r²SCAN gives Rh3Pd2 in R-3m, #166 a reflectance at 450 nm of 75 %, a reflectance at 550 nm of 80 %, a reflectance at 633 nm of 81 % and a reflectance at 650 nm of 81 %.